DFT results

(100)-oriented SrCu₂AsSb surface (P4/nmm), t_film = 6.6 Å by HSE06 => density of electronic states g(E) within roughly 0.2 eV on either side of the Fermi level 0.327 states/eV per atom
BaIrGe (P4/nmm) by LDA => density of electronic states g(E) within roughly 0.2 eV on either side of the Fermi level 0.607 states/eV per atom
PtAu8Ag6 (R-3), (10-11) surface, 11.7 Å film by r2SCAN => density of electronic states g(E) within roughly 0.2 eV on either side of the Fermi level 0.259 states/eV per atom
(11-20)-oriented Pt₂PdGe₄ surface (R-3m), t_film = 6.0 Å by r2SCAN => density of electronic states g(E) within roughly 0.2 eV on either side of the Fermi level 0.450 states/eV per atom
(10-10)-oriented Fe₇Co₂ surface (P-3m1), t_film = 13.7 Å by HSE03 => density of electronic states g(E) within roughly 0.2 eV on either side of the Fermi level 0.306 states/eV per atom, spin polarization near E_F -49.11 %, largest on-site spin moment 3.243 μB
GeSbTe₃ (P2₁/m), sheet, N = 2 layers by LDA (remark: doubtful) => density of electronic states g(E) within roughly 0.2 eV on either side of the Fermi level 0.551 states/eV per atom
(001)-oriented Pt₂Pd₈Sn surface (C2/m), t_film = 5.9 Å by PBEsol => density of electronic states g(E) within roughly 0.2 eV on either side of the Fermi level 1.457 states/eV per atom
Ti₂Te₂P (R-3m), sheet, N = 3 layers by LDA => density of electronic states g(E) within roughly 0.2 eV on either side of the Fermi level 0.465 states/eV per atom
BeCu (Pm-3m), (110) surface, 3.8 Å film by HSE06 (remark: doubtful) => density of electronic states g(E) within roughly 0.2 eV on either side of the Fermi level 0.426 states/eV per atom
Nb8Au (I4/mmm), (110) surface, 13.7 Å film by r2SCAN => density of electronic states g(E) within roughly 0.2 eV on either side of the Fermi level 1.092 states/eV per atom
(100)-oriented BaPt₄Si₄ surface (I4/m), t_film = 16.9 Å by r2SCAN => density of electronic states g(E) within roughly 0.2 eV on either side of the Fermi level 0.291 states/eV per atom
(001)-oriented V₂Pd₅ surface (C2/c), t_film = 10.4 Å by r2SCAN => density of electronic states g(E) within roughly 0.2 eV on either side of the Fermi level 0.790 states/eV per atom, spin polarization near E_F 31.68 %, largest on-site spin moment 1.900 μB